We ran r²SCAN on the Ca-La-Ni-In compound CaLa2Ni4In2 (C2/m) and found that its bare intraband plasma frequency ħω_p is 3.06 eV, its minimum unscreened plasma energy over polarizations is 2.35 eV, its lowest plasmon energy ħω_pl is 11.94 eV, its negative of the ratio of the real to the imaginary part of the permittivity at 633 nm is 0.05, its solar absorptance of an opaque sample is 42 % and its VLT (10 nm film) is 26 %. We ran r²SCAN on the Pd-Ga compound Pd2Ga (Pnma) and found that its (ρλ)_max (worst transport axis) is 22.4 ×10⁻¹⁶ Ω m². We ran r²SCAN on the Mg-Ni-Sn compound Mg3Ni4Sn2 (P-3m1) and found that its elastic stiffness constant C11 is 202 GPa, its elastic stiffness constant C12 is 83.4 GPa, its elastic stiffness constant C13 is 55.9 GPa, its elastic stiffness constant C33 is 194 GPa, its elastic stiffness constant C44 is 45.6 GPa and its elastic stiffness constant C14 is -28.0 GPa. When BaZn2B2O6 (P212121) is calculated with r²SCAN, the 2p orbital population per O atom (occupied states) is 5.2 and the DOS-weighted average of E − E_VBM over occupied O 2p states is -2.88 eV. We ran r²SCAN+U+rVV10 shifted to the HSE06 gap on Co(H2PO4)2·2H2O (P21/c) and found that its long-wavelength index of refraction is 1.58, its high-frequency dielectric constant is 2.50, its optical constant n at 589 nm is 1.59, its double refraction at long wavelengths is 0.052, its birefringence Δn at 589 nm is 0.053 and its Abbe number (ν_d) is 77. When thallium nickel cobalt chloride (TlNiCoCl6) (P312) is calculated with r²SCAN+U+rVV10, the in-plane (ab) electron effective mass is 5.6 m_0 and the m_e*[001] is 3.3 m_0. When CuFr5PoO2 (P4/mmm) is calculated with r²SCAN+rVV10, the 3d orbital population per Cu atom (occupied states) is 9.5, the DOS-weighted average of E − E_VBM over occupied Cu 3d states is -2.00 eV, the 6p orbital population per Po atom (occupied states) is 5.2, the DOS-weighted average of E − E_VBM over occupied Po 6p states is -1.63 eV, the 2p orbital population per O atom (occupied states) is 5.3 and the DOS-weighted average of E − E_VBM over occupied O 2p states is -2.20 eV. We ran r²SCAN on calcium iron rhodium germanide (CaFeRhGe2) (I-4m2) and found that its largest magnetic moment from the spin density integrated over an atomic sphere is 2.69 μB.